Computed values

Task: estimate the r2SCAN ΔSCF on r2SCAN+rVV10 geometries result for a surface C atom (bonded to 3 H, and to C of the adsorbate; 1.8 Å below the adsorbate-free surface's top heavy atom) beside reacted acetone (turned into C4H9O (with CH3 from the slab, on Si)) on TMS-functionalized α-cristobalite SiO2(101) with 2.4 O-TMS and 2.4 OH per nm² (areal coverage of 0.61 per square nanometer) (remark: its lab check passed, but had no case like this; one of several forms of this termination; other products may be lower).
Answer: C 1s core ionization energy (relative to the vacuum level of the surface with no adsorbate, calibrated using one experimental peak) 288.96 eV